formula; case; functional; remark; result
Ge(100)-(2×1), with one H on each dimer atom; "reaction Ru(EtCp)2 → Ru(EtCp)* + EtCp* (with further changes of bonds; Ru(EtCp)2 = bis(ethylcyclopentadienyl)ruthenium), 1.28 nm² cell, gas at 10 Pa"; transition-state theory on rev-vdW-DF2//r²SCAN+rVV10; "this method missed its lab check on sticking probabilities; a lower path may exist; other bonds change too; with estimated vibrations"; "log10(net TOF / s⁻¹) at 150 °C, without competing reactions -28.7; log10(net TOF / s⁻¹) at 250 °C, without competing reactions -23.2; log10(net TOF / s⁻¹) at 350 °C, without competing reactions -19.4; log10(net TOF / s⁻¹) at 450 °C, without competing reactions -16.6"
amorphous Al₂O₃ with adsorbed O-Ru(C₆H₆)(chd·H)* (OH density 7.2 per nm²) from the addition of Ru(C₆H₆)(chd) to O-H* with no gas-phase byproduct; reaction Ru(C6H6)(chd·H)* + H2 → RuH(C6H6)* + chd·H2, 1.11 nm² cell, gas at 10 Pa; transition-state theory on optB88-vdW//r²SCAN+rVV10; "not checked against measurements; a higher saddle may lie on the way; a lower path may exist; one patch of a glass that a learned potential made; the slab has a lower form"; "log10(net TOF / s⁻¹) at 150 °C, without competing reactions -11.0; log10(net TOF / s⁻¹) at 250 °C, without competing reactions -7.3; log10(net TOF / s⁻¹) at 350 °C, without competing reactions -4.9; log10(net TOF / s⁻¹) at 450 °C, without competing reactions -3.2"
methylated amorphous SiO₂ with 2.8 × 10¹⁴ Si-CH₃/cm² and 1.4 × 10¹⁴ OH/cm² (SiOCH model); "reaction OH* + Si(OH)(OtBu)3 → C12H27O4Si* + H2O (Si(OH)(OtBu)3 = tris(tert-butoxy)(hydroxy)silane) at a full inhibitor layer of (dimethylamino)trimethylsilane (bound by SiMe3(NMe2) + H* → SiC3H9* + C2H7N; 0.7 per nm²), 1.45 nm² cell, gas at 10 Pa"; transition-state theory on HSE06-D3(BJ)//r²SCAN+rVV10; "not checked against measurements; one patch of a glass that a learned potential made; the slab may have a lower form; with estimated vibrations"; "log10(net TOF / s⁻¹) at 150 °C, without competing reactions -13.8; log10(net TOF / s⁻¹) at 250 °C, without competing reactions -11.8; log10(net TOF / s⁻¹) at 350 °C, without competing reactions -10.5"
clean (111) surface of copper; "reaction Ru(C6H6)(chd) → C12H13Ru* + H* (by C-H scission; Ru(C6H6)(chd) = (benzene)(1,3-cyclohexadiene)ruthenium) at a full inhibitor layer of butanethiol (bound by BuSH → C4H9S* + ½ H2; 6.1 per nm²), less one molecule per cell,, 1.48 nm² cell, gas at 10 Pa"; transition-state theory on r²SCAN+rVV10; "not checked against measurements; assumes that the H is carried off; with estimated vibrations"; "log10(net TOF / s⁻¹) at 150 °C, without competing reactions -23.6; log10(net TOF / s⁻¹) at 250 °C, without competing reactions -19.2; log10(net TOF / s⁻¹) at 350 °C, without competing reactions -16.2"
pristine cubic TaN(100), distorted; reaction HfCp(OMe)3 → Hf(C5H5)(OMe)2* + OMe* (HfCp(OMe)3 = (cyclopentadienyl)trimethoxohafnium), 1.54 nm² cell, gas at 10 Pa; transition-state theory on r²SCAN+rVV10; "this method missed its lab check on sticking probabilities; a structure isn't fully relaxed; the ideal slab's distortion is peculiar to this cell; the product can fall back, so it assumes a further step that takes 1 s; with estimated vibrations"; "log10(net TOF / s⁻¹) at 150 °C, without competing reactions -11.0; log10(net TOF / s⁻¹) at 250 °C, without competing reactions -9.0; log10(net TOF / s⁻¹) at 350 °C, without competing reactions -7.7; log10(net TOF / s⁻¹) at 450 °C, without competing reactions -6.7"
amorphous MoO₃ surface bearing 4.1 OH groups per square nanometer, a model of the native oxide on Mo metal; reaction O-H* + Mo(MeCp)(CO)2(NO) → O-Mo(CO)2(NO)* + MeCpH (Mo(MeCp)(CO)2(NO) = dicarbonyl(methylcyclopentadienyl)(nitrosyl)molybdenum), 1.46 nm² cell, gas at 10 Pa; transition-state theory on optB88-vdW//r²SCAN+rVV10; "r2SCAN+rVV10 missed its lab check on sticking probabilities; a higher saddle may lie on the way; a lower path may exist; a spin crossing wasn't calculated; a structure isn't fully relaxed; one patch of a glass that a learned potential made; with estimated vibrations"; "log10(net TOF / s⁻¹) at 150 °C, without competing reactions -3.3; log10(net TOF / s⁻¹) at 250 °C, without competing reactions -3.0; log10(net TOF / s⁻¹) at 350 °C, without competing reactions -2.9; log10(net TOF / s⁻¹) at 450 °C, without competing reactions -2.8"
clean (110) surface of tungsten; "reaction SiH3(NSi2H6) → SiH2(NSi2H6)* + H* at a full inhibitor layer of aniline (bound by aniline → C6H6N* + ½ H2; 2.7 per nm²), 1.48 nm² cell, gas at 10 Pa"; transition-state theory on optB88-vdW//r²SCAN+rVV10; "not checked against measurements; from a constrained structure, not a true saddle; the inhibitors move aside, over an unknown barrier; the rate leaves out the wait in a deeper state, so may be far too fast; the top may be a constrained point on the way into the layer; with estimated vibrations"; "log10(net TOF / s⁻¹) at 150 °C, without competing reactions 3.9; log10(net TOF / s⁻¹) at 250 °C, without competing reactions 3.3; log10(net TOF / s⁻¹) at 350 °C, without competing reactions 2.8"
TiN(111), with a full layer of O in the places of the next N, and H on one O in three, carrying the product of O-H* + Mo(NMe2)4 → O-Mo(NMe2)3* + HNMe2; reaction Mo(NMe2)3* + H2 → MoH(NMe2)2* + HNMe2, 0.93 nm² cell, gas at 10 Pa; transition-state theory on rev-vdW-DF2//r²SCAN+rVV10; "not checked against measurements; the precursor's own reaction is doubtful"; "log10(net TOF / s⁻¹) at 150 °C, without competing reactions -16.1; log10(net TOF / s⁻¹) at 250 °C, without competing reactions -12.5; log10(net TOF / s⁻¹) at 350 °C, without competing reactions -10.0; log10(net TOF / s⁻¹) at 450 °C, without competing reactions -8.2"
aminated m-HfO₂(001) with 3.8 bridging NH₂/nm² and 3.8 bridging OH/nm²; reaction N-H* + MoO2Cl2 → N-MoO2Cl* + HCl, 1.06 nm² cell, gas at 10 Pa; transition-state theory on r²SCAN+rVV10; "this method missed its lab check on sticking probabilities; a higher saddle may lie on the way; the slab has a lower form"; "log10(net TOF / s⁻¹) at 150 °C, without competing reactions 1.2; log10(net TOF / s⁻¹) at 250 °C, without competing reactions 3.3; log10(net TOF / s⁻¹) at 350 °C, without competing reactions 4.1; log10(net TOF / s⁻¹) at 450 °C, without competing reactions 4.0"
bare C54-TiSi2(001); "reaction RuCpEt(CO)2 → C9H9O2Ru* + H* (by C-H scission; RuCpEt(CO)2 = dicarbonyl(cyclopentadienyl)(ethyl)ruthenium), 1.57 nm² cell, gas at 10 Pa"; transition-state theory on r²SCAN+rVV10; "this method missed its lab check on sticking probabilities; a bond of the adsorbed molecule is much longer than in the gas; assumes that the H is carried off; includes a rearrangement of the surface; the product is barely a minimum; the slab has a lower form"; log10(net TOF / s⁻¹) at 150 °C, without competing reactions 3.7
amorphous Ta2O5 with 4.7 OH per nm²; reaction Mo(MeCp)(CO)2(NO) → Mo(MeCp)(CO)(NO)* + CO (Mo(MeCp)(CO)2(NO) = dicarbonyl(methylcyclopentadienyl)(nitrosyl)molybdenum), 1.27 nm² cell, gas at 10 Pa; transition-state theory on optB88-vdW//r²SCAN+rVV10; "r2SCAN+rVV10 missed its lab check on sticking probabilities; one patch of a glass that a learned potential made; other bonds change too; the slab has a lower form; with estimated vibrations"; "log10(net TOF / s⁻¹) at 150 °C, without competing reactions -4.7; log10(net TOF / s⁻¹) at 250 °C, without competing reactions -3.4; log10(net TOF / s⁻¹) at 350 °C, without competing reactions -3.3; log10(net TOF / s⁻¹) at 450 °C, without competing reactions -3.2"
W-terminated WC(0001), bare; "reaction Hf(NEtMe)4 → C12H31HfN4* + H* (by C-H scission; Hf(NEtMe)4 = tetrakis(ethylmethylamido)hafnium), 0.88 nm² cell, gas at 10 Pa"; transition-state theory on r²SCAN+rVV10; "this method missed its lab check on sticking probabilities; a lower, reacted state exists; crowded by its periodic images"; "log10(net TOF / s⁻¹) at 150 °C, without competing reactions 4.1; log10(net TOF / s⁻¹) at 250 °C, without competing reactions 4.1; log10(net TOF / s⁻¹) at 350 °C, without competing reactions 4.0; log10(net TOF / s⁻¹) at 450 °C, without competing reactions 4.0"
clean (110) surface of molybdenum; "reaction Si(OH)(OtBu)3 → Si(OH)(OtBu)2* + OtBu* (Si(OH)(OtBu)3 = tris(tert-butoxy)(hydroxy)silane) at a full inhibitor layer of aniline (bound by aniline → C6H6N* + ½ H2; 2.6 per nm²), less one molecule per cell,, 1.54 nm² cell, gas at 10 Pa"; transition-state theory on optB88-vdW//r²SCAN+rVV10; "not checked against measurements; the product can fall back, so it assumes a further step that takes 1 s; with estimated vibrations"; "log10(net TOF / s⁻¹) at 150 °C, without competing reactions -20.3; log10(net TOF / s⁻¹) at 250 °C, without competing reactions -16.8; log10(net TOF / s⁻¹) at 350 °C, without competing reactions -16.7"
clean (0001) surface of ruthenium; "reaction [C11H26NSi]* + Hf(NMe2)4 → NMe2* + [C11H26NSi]Hf(NMe2)3* (Hf(NMe2)4 = tetrakis(dimethylamido)hafnium) at a full inhibitor layer of (dimethylamino)dimethyl(octyl)silane (bound by SiMe2(nOct)(NMe2) → SiC12H28N* + ½ H2; 1.9 per nm²), less one molecule per cell,, 1.57 nm² cell, gas at 10 Pa"; transition-state theory on r²SCAN+rVV10; "not checked against measurements; from a constrained structure, not a true saddle; the final products' energy is unknown; the reference layer relaxed to a lower form; with estimated vibrations"; "log10(net TOF / s⁻¹) at 150 °C, without competing reactions -23.0; log10(net TOF / s⁻¹) at 250 °C, without competing reactions -19.8; log10(net TOF / s⁻¹) at 350 °C, without competing reactions -17.7"
Si(100)-(2×1), with one H on each dimer atom, carrying the product of Si-H* + MoCp2H2 → Si-MoH2(C5H5)* + CpH; reaction MoH2(C5H5)* + H2 → MoH3* + CpH, 1.18 nm² cell, gas at 10 Pa; transition-state theory on optB88-vdW//r²SCAN+rVV10; "not checked against measurements; a barrierless path may exist; a higher saddle may lie on the way; the precursor's own reaction is doubtful; the product can fall back, so it assumes a further step that takes 1 s; the saddle covers only part of the step"; "log10(net TOF / s⁻¹) at 150 °C, without competing reactions -14.9; log10(net TOF / s⁻¹) at 250 °C, without competing reactions -13.9; log10(net TOF / s⁻¹) at 350 °C, without competing reactions -13.4; log10(net TOF / s⁻¹) at 450 °C, without competing reactions -12.7"
clean (100) surface of Si₀.₅Ge₀.₅ with p(2×2) ordering of buckled dimers; reaction Si3H8 → SiH(SiH3)2* + H*, 1.22 nm² cell, gas at 10 Pa; transition-state theory on HSE06-D3(BJ)//r²SCAN+rVV10; "r2SCAN+rVV10 missed its lab check on sticking probabilities; a lower path may exist; one random arrangement of the alloy"; "log10(net TOF / s⁻¹) at 150 °C, without competing reactions 4.4; log10(net TOF / s⁻¹) at 250 °C, without competing reactions 4.4; log10(net TOF / s⁻¹) at 350 °C, without competing reactions 4.1; log10(net TOF / s⁻¹) at 450 °C, without competing reactions 3.6"
NH₂/OH/NH-terminated amorphous Si₂N₂O (1.7, 3.4 and 3.4 groups/nm², respectively); reaction N-H* + Mo(PhEt)2 → N-Mo(PhEt)(PhEt·H)* (Mo(PhEt)2 = bis(ethylbenzene)molybdenum), 1.18 nm² cell, gas at 10 Pa; transition-state theory on optB88-vdW//r²SCAN+rVV10; "r2SCAN+rVV10 missed its lab check on sticking probabilities; a lower path may exist; crowded by its periodic images; its edge-sharing tetrahedra may be unusually reactive; one patch of a glass that a learned potential made; the product can fall back, so it assumes a further step that takes 1 s; the slab has a lower form; with estimated vibrations"; "log10(net TOF / s⁻¹) at 150 °C, without competing reactions -20.9; log10(net TOF / s⁻¹) at 250 °C, without competing reactions -19.8; log10(net TOF / s⁻¹) at 350 °C, without competing reactions -19.0; log10(net TOF / s⁻¹) at 450 °C, without competing reactions -18.4"
clean (0001) surface of cobalt; "reaction Ru(tmm)(CO)3 → Ru(tmm)(CO)2* + CO* (Ru(tmm)(CO)3 = tricarbonyl(trimethylenemethane)ruthenium) at a full inhibitor layer of butylphosphonic acid (bound by BuPO3H2 → PC4H10O3* + ½ H2; 5.4 per nm²), less one molecule per cell,, 1.47 nm² cell, gas at 10 Pa"; transition-state theory on r²SCAN+rVV10; "not checked against measurements; from a constrained structure, not a true saddle; the final products' energy is unknown; the inhibitors move aside, over an unknown barrier; the top may be a constrained point on the way into the layer; with estimated vibrations"; "log10(net TOF / s⁻¹) at 150 °C, without competing reactions -43.4; log10(net TOF / s⁻¹) at 250 °C, without competing reactions -35.3; log10(net TOF / s⁻¹) at 350 °C, without competing reactions -29.8"
amorphous WO₃ with 4.1 × 10¹⁴ OH/cm² (model of W native oxide); "reaction O-[C6H11]* + MoO2Cl2 → O-MoOCl2(O[C6H11])* at a full inhibitor layer of 3-hexyne (bound by hexyne + H* → C6H11*; 2.7 per nm²), 1.46 nm² cell, gas at 10 Pa"; transition-state theory on rev-vdW-DF2//r²SCAN+rVV10; "not checked against measurements; a surface atom is drawn up, over an unknown barrier; from a constrained structure, not a true saddle; its electronic state is in doubt; one patch of a glass that a learned potential made; the product can fall back, so it assumes a further step that takes 1 s; with estimated vibrations"; "log10(net TOF / s⁻¹) at 250 °C, without competing reactions -23.9; log10(net TOF / s⁻¹) at 400 °C, without competing reactions -20.3; log10(net TOF / s⁻¹) at 550 °C, without competing reactions -19.1"
hydroxylated wurtzite ZnO(0001) (5.6 bridging OH/nm²); "reaction Ru(tmm)(CO)3 → RuC7H6O3* (in which the surface's O-H bond parts; Ru(tmm)(CO)3 = tricarbonyl(trimethylenemethane)ruthenium) at a full inhibitor layer of (dimethylamino)trimethylsilane (bound by SiMe3(NMe2) + H* → SiC3H9* + C2H7N; 2.8 per nm²), 1.44 nm² cell, gas at 10 Pa"; transition-state theory on optB88-vdW//r²SCAN+rVV10; "not checked against measurements; the polar slab has an unscreened field; the product can fall back, so it assumes a further step that takes 1 s; with estimated vibrations"; "log10(net TOF / s⁻¹) at 150 °C, without competing reactions -29.3; log10(net TOF / s⁻¹) at 250 °C, without competing reactions -26.6; log10(net TOF / s⁻¹) at 350 °C, without competing reactions -24.8"
unpassivated (010)-oriented NiSi (Pnma axes, with b the smallest lattice constant); "reaction Hf(NMe2)4 → Hf(NMe2)3* + NMe2* (Hf(NMe2)4 = tetrakis(dimethylamido)hafnium) at a full inhibitor layer of aniline (bound by aniline → C6H6N* + H*; 2.7 per nm²), 1.13 nm² cell, gas at 10 Pa"; transition-state theory on rev-vdW-DF2//r²SCAN+rVV10; "not checked against measurements; from a constrained structure, not a true saddle; the product can fall back, so it assumes a further step that takes 1 s; the slab has a lower form; with estimated vibrations"; "log10(net TOF / s⁻¹) at 150 °C, without competing reactions -39.9; log10(net TOF / s⁻¹) at 250 °C, without competing reactions -36.2; log10(net TOF / s⁻¹) at 350 °C, without competing reactions -33.7"
amorphous Si3N4 with 4.3 F and 4.3 NH per nm²; reaction N-H* + Ru(EtCp)2 → N-Ru(EtCp)* + EtCpH (Ru(EtCp)2 = bis(ethylcyclopentadienyl)ruthenium), 1.16 nm² cell, gas at 10 Pa; transition-state theory on HSE06-D3(BJ)//r²SCAN+rVV10; "r2SCAN+rVV10 missed its lab check on sticking probabilities; crowded by its periodic images; its edge-sharing tetrahedra may be unusually reactive; one patch of a glass that a learned potential made; the product can fall back, so it assumes a further step that takes 1 s; the slab has a lower form"; "log10(net TOF / s⁻¹) at 150 °C, without competing reactions -22.4; log10(net TOF / s⁻¹) at 250 °C, without competing reactions -17.3; log10(net TOF / s⁻¹) at 350 °C, without competing reactions -14.1; log10(net TOF / s⁻¹) at 450 °C, without competing reactions -12.1"
hydroxylated (0001) face of hexagonal La₂O₃ at an areal OH density of 10.0 nm⁻²; reaction Hf(NMe2)4 → Hf(NMe2)3* + NMe2* (Hf(NMe2)4 = tetrakis(dimethylamido)hafnium), 1.20 nm² cell, gas at 10 Pa; transition-state theory on optB88-vdW//r²SCAN+rVV10; "r2SCAN+rVV10 missed its lab check on sticking probabilities; a lower path may exist; includes a rearrangement of the surface; the product can fall back, so it assumes a further step that takes 1 s; the slab has a lower form; the surface has many forms, and lower ones may exist; with estimated vibrations"; "log10(net TOF / s⁻¹) at 150 °C, without competing reactions -3.5; log10(net TOF / s⁻¹) at 250 °C, without competing reactions -6.7; log10(net TOF / s⁻¹) at 350 °C, without competing reactions -9.0; log10(net TOF / s⁻¹) at 450 °C, without competing reactions -10.7"
hydroxylated monoclinic ZrO2(-111), with 4.5 bridging OH per nm², carrying the product of O-H* + Ru(dmpd)2 → O-Ru(dmpd)* + Hdmpd; reaction Ru(dmpd)* + H2 → RuH(dmpd)* + H* (with that H on an atom that held the fragment), 1.33 nm² cell, gas at 10 Pa; transition-state theory on r²SCAN+rVV10; "not checked against measurements; includes a rearrangement of the surface; the precursor's own reaction is doubtful; the product can fall back, so it assumes a further step that takes 1 s"; "log10(net TOF / s⁻¹) at 150 °C, without competing reactions -6.9; log10(net TOF / s⁻¹) at 250 °C, without competing reactions -7.6; log10(net TOF / s⁻¹) at 350 °C, without competing reactions -8.0; log10(net TOF / s⁻¹) at 450 °C, without competing reactions -8.4"